DFT results

## Nb₄MoRu₃ (No. 47)
DFT-r2SCAN results
nearest-neighbour Nb–Ru distance: 2.69 Å
nearest-neighbour Nb–Mo distance: 2.72 Å

## Ca₂MgPd₃Sb₄ (No. 115)
DFT-HSE06 results
calculated bandgap: 0.00 eV

## Tl₆VBr₈ (No. 225)
r2SCAN+U+rVV10 results
thallium electric field gradient (Vzz): 7.87 ×10²¹ V/m²
(Vxx − Vyy)/Vzz at the Tl site: 0.48
vanadium electric field gradient (Vzz): 0.00 ×10²¹ V/m²

## MgCo₅MnO₁₂ (No. 1)
r2SCAN+U+rVV10 results
bulk modulus B: 97 GPa

## Tl₂V₃Br₈ (No. 12)
DFT-HSE06 results
calculated bandgap: 3.39 eV

## LaNi₂Al₅ (No. 71)
DFT-r2SCAN results
5d orbital population per La atom (occupied states): 2.2
EF-referenced center of mass of the occupied La 5d partial DOS: -2.40 eV
4f orbital population per La atom (occupied states): 0.2
EF-referenced center of mass of the occupied La 4f partial DOS: -1.56 eV
3d orbital population per Ni atom (occupied states): 8.9
EF-referenced center of mass of the occupied Ni 3d partial DOS: -2.45 eV

## ZrNb₂Ru₃ (No. 65)
DFT-r2SCAN results
ε″ (interband, 3 eV): 27
ε″ (interband, 5 eV): 17

## LiSn2SeS3 (R-3m)
DFT-r2SCAN results
5s orbital population per Sn atom (occupied states): 1.4
EF-referenced center of mass of the occupied Sn 5s partial DOS: -7.97 eV
5p orbital population per Sn atom (occupied states): 1.9
4p orbital population per Se atom (occupied states): 4.6
EF-referenced center of mass of the occupied Se 4p partial DOS: -3.47 eV
3p orbital population per S atom (occupied states): 4.7

## YGa₂Al₂ (No. 139)
DFT-r2SCAN results
width of the photon-energy range with hyperbolic dispersion: 0.00 eV
⟨ε2^inter⟩ (800–2500 nm): 34

## La₂UN₄ (No. 55)
r2SCAN shifted to the HSE06 gap results
calculated E_onset − Eg: 0.51 eV
threshold energy for direct absorption of 10 per micrometer: 2.98 eV
α_dir(589 nm): 0.00 per μm
ideal solar cell efficiency for a 0.5 μm thick absorber with direct absorption only: 6.3 %

## MnPt₂ (No. 63)
DFT-r2SCAN results
3d orbital population per Mn atom (occupied states): 5.5
EF-referenced center of mass of the occupied Mn 3d partial DOS: -3.25 eV
5d orbital population per Pt atom (occupied states): 9.1
EF-referenced center of mass of the occupied Pt 5d partial DOS: -3.48 eV

## Ba₃Ag (No. 71)
DFT-r2SCAN results
visible light transmission (VLT) through a 10 nm film: 48 %
width of the photon-energy range with hyperbolic dispersion: 0.00 eV
⟨ε2^inter⟩ (800–2500 nm): 24